SiMe2(NMe2)2 adsorbed on amorphous Al2O3 with 7.2 F per nm², molecular adsorption, coverage 0.90 nm⁻²
functional: rev-vdW-DF2//r2SCAN+rVV10
remark: not checked against measurements; one small patch, and a learned potential made the glass; the surface is metastable, as it has a lower form
adsorption energy (negative if bound): -1.80 eV